Computed values

With r2SCAN shifted to the HSE06 gap, we obtain for Ag2Cs2F6Pb (C2/m, monoclinic) an optical absorption edge at 1 μm⁻¹ (direct transitions only) of 4.42 eV, a computed onset–gap separation (E_onset − E_gap) of 0.14 eV, an optical absorption edge at 10 μm⁻¹ (direct transitions only) of 4.55 eV, an α_dir(589 nm) of 0.00 per μm and an ideal PCE at 0.5 μm absorber thickness (direct transitions only) of 0.0 %.

Calculations on CoGa8Zr2 (P4/mmm, tetragonal) with r2SCAN meta-GGA yield an average Bader volume of Zr of 14.7 Å³, an average Bader volume of Co of 13.4 Å³ and an average Bader volume of Ga of 17.0 Å³.

With r2SCAN meta-GGA, we obtain for HfRhScZr (P4mm, tetragonal) a computed Eg (with SOC) of 0.00 eV.

Calculations on Ca2N3Ta (Cmc21, orthorhombic) with r2SCAN meta-GGA yield a me* along c of 0.41 m_0, an electron effective mass along [100] of 0.42 m_0 and a conduction-band effective mass along b of 1.9 m_0.

Calculations on AgBiPd5 (P4/mmm, tetragonal) with r2SCAN meta-GGA yield an average Bader volume of Pd of 17.3 Å³, an average Bader volume of Ag of 15.2 Å³ and an average Bader volume of Bi of 21.4 Å³.

With r2SCAN meta-GGA, we obtain for Ag3Pt2Sc4 (P-3m1, trigonal) a hyperbolic spectral bandwidth Δ(ħω) of 0.00 eV and a mean interband ε″ (800–2500 nm) of 45.

Calculations on MnFe3Co4 (Im-3m) with r2SCAN meta-GGA yield an imaginary part of the interband dielectric function at 3 eV of 20 and an imaginary part of the interband dielectric function at 5 eV of 5.2.

With r2SCAN meta-GGA, we obtain for SnNbS2 (P63/mmc) a dip position in the reflection spectrum of 540 nm and a dip reflectivity R_dip of 37 %.

Calculations on Ag3CuPd4 (I4/mmm, tetragonal) with r2SCAN meta-GGA yield a mean interband ε″ (800–2500 nm) of 15.

With r2SCAN+U, we obtain for CoLaO4Sr (I4mm, tetragonal) a ΔHf of -2.7 eV/atom.

With r2SCAN meta-GGA, we obtain for BiSbTi2 (Pbcm, orthorhombic) a DOS at the Fermi level of 0.66 per eV per atom.

With r2SCAN meta-GGA, we obtain for Sc6As2P3Te (C2/m) (remark: metallic, and in good metals electrons carry most of the heat) a Pugh's ductility index (B/G) of 1.45, a P-wave velocity VP of 6.40 km/s, a transverse sound velocity of 3.84 km/s, a mean sound velocity vm of 4.24 km/s, a Debye temperature TD of 463 K and a κph,min of 1.0 W/(m K).